Task: estimate the r2SCAN result for ZrGa₂O₅ [Cmcm].
Answer: E_f -2.61 eV per atom

Task: estimate the r²SCAN+rVV10 result for VK₂SbSe₂S₃ [Pnma].
Answer: E_f -0.98 eV per atom

Q: What does r²SCAN+rVV10 give for Sc₂Te₃ (scandium sesquitelluride) [C2/m]?
A: The E_f is -1.38 eV per atom.

Q: What does r²SCAN+U give for TcCuO₄ [I4₁/a]?
A: The E_f is -1.33 eV per atom.

Task: estimate the r²SCAN+rVV10 result for TaRbSe₂ [P6₃/mmc].
Answer: E_f -1.05 eV per atom

Task: estimate the r2SCAN result for LuGa2 [Imma].
Answer: E_f -0.63 eV per atom

Task: estimate the r2SCAN result for Bi₃InY₄As [P4/nmm].
Answer: E_f -1.08 eV per atom

Task: estimate the r²SCAN+rVV10 result for NaBaO₂H [P2₁].
Answer: E_f -2.00 eV per atom

Task: estimate the r²SCAN+rVV10 result for In₁₀Zn₅MgLi₂Te₄Se₁₈ [C2].
Answer: E_f -0.73 eV per atom

In the lab, Mn3N (phase not stated) shows a formation enthalpy of -31.2 kcal/mol (298 K).
Q: What does r2SCAN give for Mn3N [Cmmm]?
A: The E_f is -0.37 eV per atom.

Task: estimate the r2SCAN result for SrSi₄O₉ [Ima2].
Answer: E_f -3.07 eV per atom

Task: estimate the r2SCAN result for Zr₂InN₃ [P-3m1].
Answer: E_f -1.27 eV per atom

Measurements on Al2S3 (P61) find a formation enthalpy of -1.5 eV/atom (298 K, combustion microbomb calorimetry).
Q: What does HSE06 give for Al₂S₃ (dialuminum trisulfide) [R-3c]?
A: The E_f is -1.17 eV per atom.

Q: What does r2SCAN give for IrTiGe [Pnma]?
A: The E_f is -0.78 eV per atom.

Q: What does r2SCAN give for Al₂Ru₃Mg₂ [I4/mmm]?
A: The E_f is -0.37 eV per atom.

Q: What does r²SCAN+rVV10 give for Th₂As₂S [Pnma]?
A: The E_f is -1.69 eV per atom.